First-principles data

With r²SCAN+rVV10, we obtain for BeAl2Sn2N4 (Pmc21) a cell volume per atom of 12.9 Å3/atom.
Calculations on monoclinic SnMoBa<sub>2</sub>As<sub>4</sub> (#4) with r²SCAN (remark: the magnetic order is undecided) yield a net spin moment of 0.22 μB/atom.
Calculations on hexagonal AlMn<sub>2</sub>C (#194) (j: 0.9, double counting: fixed, bands: r2scan, kelvin: 600) with r²SCAN+DMFT at 600 K with J = 0.9 eV and a fixed double counting yield a proportion of states on the magnetic ions at the poorer edge of the DMFT band gap, defined as 0 if the gap is absent or set by a broad band of 0.00 %.
With r²SCAN+DMFT at 600 K with a fixed double counting, paramagnetic, we obtain for cubic PdTiSb (#216) (double counting: fixed, bands: r2scan, kelvin: 600) a DMFT gap in the paramagnetic phase of 0.0 eV, a correlation-induced mass enhancement calculated with DMFT of 1.49, a coefficient of the T-linear electronic heat capacity per formula unit in DMFT of 14.1 mJ/(mol K²), a DMFT long-time local moment along one axis in the paramagnetic state, maximum over sites of 0.58 Bohr magnetons and a highest DMFT-calculated instantaneous local moment along the quantization axis of 1.67 Bohr magnetons.